crystal & symmetry & theory & remark & result \\
\hline
Pb2TiSnO6 & No. 160 & PBEsol+U & - & electron effective mass 0.39 m_e \\
manganese selenide (MnSe) & No. 194 & GGA-PBEsol & not the ground state & density of states within about 0.2 eV of the Fermi level 0.738 states/eV per atom; mean Fermi velocity 3.456 10⁵ m/s; largest spin moment on one atom 3.636 μB \\